A Ti-on-Cr substitution (Ti_Cr) in a sheet of chromium triiodide (1 in every 8 substituted) was studied in BLYP, where its computed maximum gap around the Fermi energy equals 0.783 eV and its computed ε(lowest unoccupied) − ε(highest occupied) equals 0.250 eV.

Sc₄TiN₄(100) [No. 87] (thickness t = 10.4 Å) was studied in WC (remark: doubtful: it includes the strain energy of another functional's geometry), where its specific surface energy equals 2.09 J/m^2.

Nb₃Pd(010) [No. 65] (thickness t = 8.7 Å) was studied in HSE12s (remark: doubtful: it includes the strain energy of another functional's geometry), where its specific surface energy equals 2.29 J/m^2.

Within hybrid DFT (HSE06), Cs₂AuH₅(100) [No. 107] (thickness t = 9.3 Å) is found to have a computed smallest direct gap of 2.421 eV.